## RuPtAl2 in P4/mmm
DFT (r2SCAN) results
modulus of elasticity in shear: 124 GPa
tensile modulus: 313 GPa

## Y2Cu3Al5 in P4mm
DFT (r2SCAN) results
modulus of elasticity in shear: 55 GPa
tensile modulus: 140 GPa

## Pd2CuZn2Ga in Pmc21
DFT (r2SCAN) results
modulus of elasticity in shear: 34 GPa
tensile modulus: 96 GPa

## ScZr4NbN6 in C2/m
DFT (PBEsol) results
modulus of elasticity in shear: 164 GPa
tensile modulus: 409 GPa

## SnGe2Te3 in Cm
r2SCAN+rVV10 results
modulus of elasticity in shear: 26 GPa
tensile modulus: 63 GPa

## MgTi4S7 in P-3m1
r2SCAN+rVV10 results
modulus of elasticity in shear: 33 GPa
tensile modulus: 80 GPa

## LiCu3Hf2O6 in P6_3/mcm
r2SCAN+U results
modulus of elasticity in shear: 36 GPa
tensile modulus: 96 GPa

## ZrNbN in P4/mmm
DFT (r2SCAN) results
modulus of elasticity in shear: 81 GPa
tensile modulus: 215 GPa

## ScZr5Be2B10 in P2/m
DFT (r2SCAN) results
modulus of elasticity in shear: 209 GPa
tensile modulus: 472 GPa

## AgGaSi2As4 in Pc
DFT (r2SCAN) results
modulus of elasticity in shear: 40 GPa
tensile modulus: 102 GPa

## RhAlSi6 in R-3
DFT (r2SCAN) results
modulus of elasticity in shear: 96 GPa
tensile modulus: 231 GPa

## BaSrCuO3 in Imm2
r2SCAN+U results
modulus of elasticity in shear: 49 GPa
tensile modulus: 126 GPa